compound & space group & functional & remark & highest optical phonon frequency at Γ [cm^-1] \\
\hline
rhombohedral tin ditelluride (SnTe$_{2}$) & R-3m & rVV10 & without LO-TO splitting & 148 \\